Crystal & Symmetry & Case & Theory & Remark & Result & lab value \\
\hline
Zr3B4 & Immm & - & r2SCAN & the magnetic order is undecided & largest atomic moment 0.04 μB; magnetisation 0.03 T; size of the spin polarisation at Fermi level 29 %; lead of parallel spins over the best other order 0.0 meV per magnetic atom & - \\
Nb4NiGe & P4/mcc & - & r2SCAN & - & shear modulus 106 GPa; Young's modulus 269 GPa & - \\
rock salt InN & - & - & r2SCAN & - & density 8.48 g/cm³; energy above competing phases 171 meV/atom; cohesive energy 3.51 eV/atom & InN (P63mc): cohesive energy = 3.86 eV per atom (heats of formation); InN (wurtzite, P63mc): density = 6.78 g/cm³ \\
Sr$_2$TeBr$_2$ & No. 164 & - & Boltzmann equation in r2SCAN+rVV10 & - & share of the lattice thermal conductivity that is tunnelling between modes in r2SCAN with dispersion forces at 300 K 13.95 %; ratio of the best direction's lattice thermal conductivity to the worst's at 300 K by the Boltzmann equation in r2SCAN 1.08; lattice thermal conductivity in its worst direction at 300 K by the Boltzmann equation in r2SCAN 1.10 W/(m K); mean width of the phonons, as a share of their frequency, in r2SCAN with dispersion forces at 300 K 6.6 %; mean lattice thermal conductivity at 300 K by the Boltzmann equation in r2SCAN 1.13 W/(m K) & - \\
WLuO$_4$ & No. 13 & - & r2SCAN+U+rVV10, with HSE06's ε∞ & - & static dielectric constant 17.3 & - \\
MnO$_2$ & No. 162 & - & r2SCAN+U & - & bulk modulus 239 GPa & MnO2 (pyrolusite, P42/mnm): bulk modulus = 260 GPa (isothermal) \\
diopside (CaMgSi2O6) & C2/c & - & r2SCAN & - & electronic permittivity by r2SCAN 2.85 & - \\
AlGeTe$_3$ & No. 162 & - & r2SCAN & - & calculated band gap 1.44 eV & - \\
Ga$_3$SrGe & No. 107 & - & isotropic Eliashberg theory in r2SCAN & - & superconducting temperature by isotropic Eliashberg theory 0.7 K & - \\
GaAu$_3$Sr$_2$ & No. 8 & no spin & r2SCAN & - & density 9.53 g/cm³; cohesive energy 3.52 eV/atom; states at Fermi level 0.55 per eV per atom & - \\
RuAs & No. 62 & - & r2SCAN, with independent particles & - & film's extinction coefficient k at 193 nm 2.73; film's refractive index n at 193 nm 2.09 & - \\
MgTi3N4 & Cmmm & - & r2SCAN & - & spin polarisation of the current, negative for the minority spin 0.00 %; lowest plasma frequency of any direction 4.98 eV; highest plasma frequency of any direction 5.12 eV; resistivity times mean free path 11.1 10⁻¹⁶ Ω m²; resistivity times mean free path, along the best axis 10.9 10⁻¹⁶ Ω m²; resistivity times mean free path, along the worst axis 11.4 10⁻¹⁶ Ω m² & - \\
Au2InGaO4 & P-3m1 & temperature: 300, mass of: Au, mass: 107.9 & Boltzmann equation in r2SCAN, with Au's mass set to 107.9 & - & mean lattice thermal conductivity at 300 K by the Boltzmann equation in r2SCAN, with one element's mass changed 14.10 W/(m K); lattice thermal conductivity in its best direction at 300 K by the Boltzmann equation in r2SCAN, with one element's mass changed 21.47 W/(m K); lattice thermal conductivity in its worst direction at 300 K by the Boltzmann equation in r2SCAN, with one element's mass changed 10.42 W/(m K); ratio of the best direction's lattice thermal conductivity to the worst's at 300 K by the Boltzmann equation in r2SCAN, with one element's mass changed 2.06; mean lattice thermal conductivity with one isotope of each element at 300 K by the Boltzmann equation in r2SCAN, with one element's mass changed 14.15 W/(m K); mean width of the phonons, as a share of their frequency, at 300 K by the Boltzmann equation in r2SCAN, with one element's mass changed 2.03 % & - \\
Tb$_2$CF$_2$ & No. 164 & - & r2SCAN+D4 & 4f moments left out & net magnetic moment 0.00 μB per atom & - \\
RhMgSb & No. 216 & - & G0W0@r2SCAN & - & lifetime of electrons at 2 eV by G0W0 3.8 fs; inelastic mean free path of electrons at 2 eV by G0W0 3.6 nm; inelastic mean free path of electrons at 5 eV by G0W0 1.7 nm; lifetime of holes at 2 eV by G0W0 3.9 fs; inelastic mean free path of holes at 2 eV by G0W0 0.7 nm & - \\
Zn$_2$Li$_3$SbO$_6$ & No. 12 & - & Boltzmann equation in r2SCAN & - & mean width of the phonons, as a share of their frequency, at 300 K by the Boltzmann equation in r2SCAN 11.56 % & - \\